| Compound | Space group | Method | Mixing energy relative to Zn3S2Se and Zn3S2Te in the R3 structure [meV per atom] |
|---|---|---|---|
| Zn6S4TeSe | R3, no. 146 | Stillinger-Weber (force field) | 1.592 |